Calculated properties

* triclinic O12Sc4Zr3 (space group P1): DFT-r2SCAN (remark: signs depend on the cell's orientation) Pockels coefficient (r63) -0.15 pm/V, Pockels coefficient (r53) 0.12 pm/V, Pockels coefficient (r62) 0.11 pm/V, Pockels coefficient (r13) 0.10 pm/V, Pockels coefficient (r23) -0.08 pm/V, Pockels coefficient (r61) -0.07 pm/V
* MgAlON (space group Pca21): DFT-r2SCAN (remark: signs depend on the cell's orientation) Pockels coefficient (r33) -2.64 pm/V, Pockels coefficient (r23) 1.03 pm/V, Pockels coefficient (r13) 1.01 pm/V, Pockels coefficient (r42) 0.81 pm/V, Pockels coefficient (r51) 0.75 pm/V
* Sr4Mg3F14 (space group P-62m): DFT-r2SCAN (remark: signs depend on the cell's orientation) Pockels coefficient (r11) -0.53 pm/V
* trigonal Ga3O14SbSi2Sr3 (space group P321): DFT-r2SCAN (remark: signs depend on the cell's orientation) Pockels coefficient (r41) 0.48 pm/V, Pockels coefficient (r11) 0.47 pm/V
* tetragonal Se2Sn (space group I-42d): r2SCAN and r2SCAN+rVV10 (remark: signs depend on the cell's orientation) Pockels coefficient (r41) -11.5 pm/V, Pockels coefficient (r63) -8.28 pm/V
* rhombohedral ordered Mg0.5Cd0.5Te0.5Se0.5 (space group R3m): r2SCAN and r2SCAN+rVV10 (remark: signs depend on the cell's orientation) Pockels coefficient (r33) 2.98 pm/V, Pockels coefficient (r22) -2.23 pm/V, Pockels coefficient (r13) -0.96 pm/V, Pockels coefficient (r51) -0.79 pm/V
* tetragonal ordered CdTe0.2S0.8 (space group I-4m2): r2SCAN and r2SCAN+rVV10 (remark: signs depend on the cell's orientation) Pockels coefficient (r51) 3.13 pm/V, Pockels coefficient (r13) 2.99 pm/V
* ZnInGaSeS3 (space group P1): DFT-r2SCAN (remark: signs depend on the cell's orientation) Pockels coefficient (r62) 0.13 pm/V, Pockels coefficient (r33) 0.10 pm/V, Pockels coefficient (r61) -0.06 pm/V, Pockels coefficient (r53) 0.04 pm/V, Pockels coefficient (r31) -0.04 pm/V, Pockels coefficient (r21) 0.02 pm/V